We ran r²SCAN on C transport along the Σ9 (221) symmetric [1-10]-tilt grain boundary in face-centered cubic Ir (remark: this method missed its lab check) and found that its energy of the substitutional C above the most stable state of C there is 1.65 eV and its energy of the interstitial C above the most stable state of C there is 0.00 eV.